Computed values

When BiSbSe3 [C2/m, No. 12] is calculated with MACE-MPA-0 (machine-learned potential) (remark: doubtful: it includes the strain energy of another functional's geometry), the energy of formation is -0.24 eV/atom.

We ran PBE on Zr3Mn8Al [Cm] and found that its energy of formation is -0.20 eV/atom.

When GaCoZnO4 [Imma, No. 74] is calculated with PBE+U, the energy of formation is -1.83 eV/atom.

When NbW4 [R-3m, No. 166] is calculated with PET-OMAD-S (machine-learned potential), the energy of formation is -0.03 eV/atom.

When TaHf2ScO8 [I-4, No. 82] is calculated with LDA (remark: doubtful: it includes the strain energy of another functional's geometry), the energy of formation is -3.90 eV/atom.

When ZrSi3O8 [P2/m, No. 10] is calculated with RPBE (remark: doubtful: it includes the strain energy of another functional's geometry), the energy of formation is -2.38 eV/atom.

We ran WC on TaBiSr2O6 [Pmm2, No. 25] and found that its energy of formation is -2.63 eV/atom.

We ran PBEsol on SiSn [P63mc, No. 186] (initial symmetry P63mc, configuration 1) and found that its energy of formation is 0.15 eV/atom.

We ran PBE on Mg2Cu3Si-type Co3Mn2Ge and found that its energy of formation is -0.02 eV/atom.

We ran PBE on Ag3LiO2 [R-3m, No. 166] and found that its energy of formation is -0.53 eV/atom.

When alpha-CsReO4 [I41/amd] is calculated with PBEsol, the energy of formation is -1.86 eV/atom. Measurements on CsReO4 (Pnma) find a formation enthalpy of -1076 kJ/mol, or -1.859 eV/atom (298 K).

When Pd3Rb2Te4 [Fddd, No. 70] is calculated with MACE-MPA-0 (machine-learned potential), the energy of formation is -0.64 eV/atom.

When Al4AsSb3 [P-43m, No. 215] is calculated with PBE, the energy of formation is -0.25 eV/atom.

We ran SevenNet-l3i5 (machine-learned potential) on NbTaVC3 [I4mm, No. 107] and found that its energy of formation is -0.51 eV/atom.

When Zr3WSi4 [Pm, No. 6] is calculated with PET-MAD-S 1.6 (machine-learned potential), the energy of formation is -0.71 eV/atom.

We ran PET-OMAD-S (machine-learned potential) on OsPbPAs [P3m1, No. 156] and found that its energy of formation is 0.25 eV/atom.

When AlInScN3 [P3m1, No. 156] is calculated with PBEsol, the energy of formation is -1.01 eV/atom.

We ran PBE on K2MgNi4Ge3 [I4/mmm] and found that its energy of formation is -0.18 eV/atom.

We ran TPSS on Ta4NbC5 [I4/mmm] (remark: doubtful: it includes the strain energy of another functional's geometry) and found that its energy of formation is -0.69 eV/atom.

We ran MACE-MPA-0 (machine-learned potential) on PtRuNa4Sb4 [C2/m, No. 12] and found that its energy of formation is -0.24 eV/atom.

When Mn2Li6O7 [C2/m, No. 12] is calculated with PBE+U, the energy of formation is -2.12 eV/atom.

We ran LDA on PdPt3GeSi3 [Pm, No. 6] and found that its energy of formation is -0.66 eV/atom.

We ran PBEsol on ZrTi2VSi4 [Pmm2] and found that its energy of formation is -0.53 eV/atom.

We ran PBE on Sr2TiSnO6 [P4/mmm] and found that its energy of formation is -2.62 eV/atom.

When BaSnO3 [Imma] is calculated with MACE-MPA-0 (machine-learned potential), the energy of formation is -2.33 eV/atom.

We ran MACE-MPA-0 (machine-learned potential) on Sr2K5As3 [I4/mmm, No. 139] and found that its energy of formation is -0.57 eV/atom.

We ran PBEsol on silver sulfide iodide (Ag3SI) [R32, No. 155] (remark: doubtful: it includes the strain energy of another functional's geometry) and found that its energy of formation is -0.09 eV/atom.

When Cd2MgSTe2 [Imm2, No. 44] is calculated with PBE, the energy of formation is -0.68 eV/atom.

We ran LDA on AlInY6N8 [P-42m, No. 111] (remark: doubtful: it includes the strain energy of another functional's geometry) and found that its energy of formation is -1.52 eV/atom.

We ran SevenNet-l3i5 (machine-learned potential) on SnWNi2 [Fm-3m, No. 225] and found that its energy of formation is 0.12 eV/atom.

When MgLiAs [P4/nmm, No. 129] is calculated with PBE+D3(BJ), the energy of formation is -0.73 eV/atom.

When VNaF4 [P21/c, No. 14] is calculated with PBE+U, the energy of formation is -3.20 eV/atom.